DFT results

Q: What does HSE06 give for the (Niᵢ–Sn(Si)) defect complex in silicon (Si) (remark: Sn_Si–Ni_i(0) is lower with its parts further apart)?
A: The association energy (energy cost of separating the pair) for (Sn(Si)-Niᵢ)⁰ from Sn(Si)⁰ + Niᵢ⁰ is -0.11 eV.